Compound, Symmetry, Method, r2SCAN resistivity of a square wire of width 8 nm at room temperature [μΩ·cm]
Zr5Sn3N, No. 193, DFT (r2SCAN), 62.4
TiVC2, No. 12, DFT (r2SCAN), 43.4
Ti2GeC MAX phase, -, DFT (r2SCAN), 27.9
In3S4, No. 12, DFT (r2SCAN), 70.0
HfPd6Sn, No. 225, DFT (r2SCAN), 54.4
Y4ZnS2, Cmcm, DFT (r2SCAN), 73.7
Hf4AlC3, P63/mmc, DFT (r2SCAN), 34.6
Rh4ZnSi2, No. 139, DFT (r2SCAN), 25.4
Ni3S2, No. 155, DFT (r2SCAN), 35.0
L12 NbRu3, -, DFT (r2SCAN), 19.7
ScAgAl2, No. 123, DFT (r2SCAN), 22.4
Hf4BN3, No. 221, DFT (r2SCAN), 32.2
ZrSi2-type LuGe2, -, DFT (r2SCAN), 26.8
RuCu2Zn5, No. 139, DFT (r2SCAN), 30.7
Zr2NbC3, P-3m1, DFT (r2SCAN), 50.3
RuZn5, P-62m, DFT (r2SCAN), 20.8
Pd5AlSe2, No. 139, DFT (r2SCAN), 60.7
CaPr2Si2, No. 127, DFT (r2SCAN), 85.4
V2GeC, P63/mmc, DFT (r2SCAN), 43.0
Ni5SbTe2, No. 139, DFT (r2SCAN), 26.7
V2MoRu, Fm-3m, DFT (r2SCAN), 34.7
MoPt2-type WPt2, -, DFT (r2SCAN), 13.3
Zr2As3Se, No. 99, DFT (r2SCAN), 35.1
YIrSi, No. 62, DFT (r2SCAN), 56.5
anti-CdI2-type Ti2O, -, DFT (r2SCAN), 22.8
Sc2ZrN3, No. 12, DFT (r2SCAN), 28.3
AlB2-type MgB2, No. 191, DFT (r2SCAN), 17.6
CuAgZn2, No. 225, DFT (r2SCAN), 16.1
HoPt, No. 63, DFT (r2SCAN), 18.3
GaTi4N3, P63/mmc, DFT (r2SCAN), 100.7
211 MAX phase Ta2AlC, -, DFT (r2SCAN), 18.1
Sc4GaS3, No. 139, DFT (r2SCAN), 51.1